Computed values

tetragonal P42/nmc phase of HfO2 with Al (3.12% of cation sites) and Sc (3.12% of cation sites), charge-balanced by vacancies on 1.56% of the O sublattice, zero external stress, random alloy modelled by one Hf30AlScO63 SQS
functional: LDA
remark: not checked against measurements; the tetragonal cell is distorted, and is tetragonal only on average
mean optical dielectric constant: 5.08

Sc/W co-doped tetragonal HfO2 (P42/nmc) with 12.5% Sc and 6.25% W on the cation sites, zero external stress, random alloy modelled by one Hf26Sc4W2O64 SQS
functional: PBEsol
remark: not checked against measurements; the tetragonal cell is distorted, and is tetragonal only on average
mean optical dielectric constant: 5.26